Calculated properties

SnSb7 (Pm)
functional: r²SCAN+rVV10
unscreened plasma frequency: 3.89 eV
Fermi-surface rms average of vF: 8.24 ×10⁵ m/s
ρ0λ product: 28.3 ×10⁻¹⁶ Ω m²
ωp,min: 3.15 eV
largest principal plasma frequency: 4.41 eV
best-axis ρλ: 23.3 ×10⁻¹⁶ Ω m²